DFT results

B2 MgY in No. 221 by DFT-r2SCAN => reflectivity for light of wavelength 450 nm 60 %, reflectivity for light of wavelength 550 nm 52 %, reflectivity for light of wavelength 633 nm 54 %, reflectivity for light of wavelength 650 nm 54 %
cubic AmCl6Cs2Cu in No. 225 by r2SCAN+rVV10 => reflectivity for light of wavelength 450 nm 10 %, reflectivity for light of wavelength 550 nm 9 %, reflectivity for light of wavelength 633 nm 8 %, reflectivity for light of wavelength 650 nm 7 %